TiIrGe (P-6m2, no. 187) by N12 → DOS within ~0.4 eV of E_F 0.671 states/eV per atom
WZn6 (Fm-3m), Cr substituting for W, 1 in 4 by HSE06 (remark: doubtful) → DOS within ~0.4 eV of E_F 0.223 states/eV per atom, total spin magnetic moment of the cell 2.289 μ_B
Hf3Zr3CN5 (Pmm2, no. 25), neutral N vacancy defect (site 5 of 5), 24-atom cell by HSE06 → DOS within ~0.4 eV of E_F 0.241 states/eV per atom
Ti6C5F (C2/m), neutral C vacancy (site 3 of 3), 36-atom cell by PBEsol → DOS within ~0.4 eV of E_F 0.326 states/eV per atom